Calculated properties

When a shorted capacitor of polar (Pca21) Hf0.5Zr0.5O2 (111) between Ru(0001) electrodes (6 cation planes thick, ordered alloy, hcp Ru strained to fit the film, abrupt single-domain model, polarization counted from cubic fluorite, with Zn in place of all the outermost cations and 1 O removed for each outermost cation at its top interface, polarized toward the top interface, at the interface that the polarization points away from) is calculated with r²SCAN+rVV10 (remark: not checked against measurements), the surface density of contacts between the film's Zr and the electrode's Ru is 15.5 per nm², the minimum distance between Zr in the film and Ru in the electrode is 3.00 angstrom and the average Zr–Ru contact length (Zr in the film, Ru in the electrode) is 3.40 angstrom.
We ran r²SCAN+rVV10 on a shorted FeCAP made of (111)-oriented Pca21 ZrO<sub>2</sub> and Ru(0001) electrodes (6 cation planes thick, hcp Ru strained to fit the film, abrupt single-domain model, polarization counted from cubic fluorite, with 1/2 O removed and 1/2 N added for each outermost cation at its top interface, polarized away from the top interface, at the interface that the polarization points away from) (remark: not checked against measurements) and found that its surface density of contacts between the film's Zr and the electrode's Ru is 30.6 per nm², its minimum distance between Zr in the film and Ru in the electrode is 2.80 angstrom and its average Zr–Ru contact length (Zr in the film, Ru in the electrode) is 3.33 angstrom.
We ran r²SCAN+rVV10 on a polar Pca2_1 Hf<sub>0.5</sub>Zr<sub>0.5</sub>O<sub>2</sub>(001) slab between two RuAl(110) electrodes held at the same potential (8 cation planes thick, ordered alloy, CsCl-type RuAl strained to fit the film, abrupt single-domain model, polarization counted from cubic fluorite, with 1/2 N added for each outermost cation at its top interface, polarized toward the top interface, at the interface that the polarization points away from) (remark: not checked against measurements) and found that its surface density of contacts between the film's Zr and the electrode's Ru is 6.3 per nm², its minimum distance between Zr in the film and Ru in the electrode is 2.70 angstrom, its average Zr–Ru contact length (Zr in the film, Ru in the electrode) is 3.24 angstrom, its surface density of contacts between the film's Hf and the electrode's Ru is 6.3 per nm², its minimum distance between Hf in the film and Ru in the electrode is 2.75 angstrom and its average Hf–Ru contact length (Hf in the film, Ru in the electrode) is 3.30 angstrom.